First-principles data

| crystal | case | method | remark | mean absolute ¹¹⁵In NQCC (C_Q) over all In nuclei [MHz] | mean absolute ¹¹⁵In quadrupolar coupling constant C_Q over the 7 sites coordinated by 5 O atoms [MHz] | mean absolute ¹¹⁵In quadrupolar coupling constant C_Q over the 4 sites coordinated by 6 O atoms [MHz] |
|---|---|---|---|---|---|---|
| amorphous phase of In-Ga-Zn-O with 1:1:4 cation stoichiometry | 12 In atoms, pristine structure from quench run 6 | DFT (r2SCAN) | such values missed their lab check, which had only other elements; a learned potential made the glass | 235 | 225 | 242 |